Simulation summary

| Crystal | Symmetry | Method | Remark | Result |
|---|---|---|---|---|
| MnFe2Ge3 | Cmmm | r2SCAN | - | largest atomic moment 2.52 μB; magnetisation 0.00 T; size of the spin polarisation at Fermi level 0.00 %; lead of parallel spins over the best other order -8 meV per magnetic atom |
| V3Ti2Sr2Ba4O16 | I4/mmm | r2SCAN | the magnetic order is undecided | largest atomic moment 0.94 μB; magnetisation 0.10 T; size of the spin polarisation at Fermi level 100 %; lead of parallel spins over the best other order -1 meV per magnetic atom |
| Lu3O (lutetium oxide) | P-3m1 | r2SCAN | - | largest atomic moment 0.24 μB; magnetisation 0.00 T; size of the spin polarisation at Fermi level 0.00 %; lead of parallel spins over the best other order -11 meV per magnetic atom |
| Mn8ZnCa7Te8O48 | P312 | r²SCAN+U | the magnetic order is undecided | largest atomic moment 2.61 μB; magnetisation 0.00 T; lead of parallel spins over the best other order -1 meV per magnetic atom |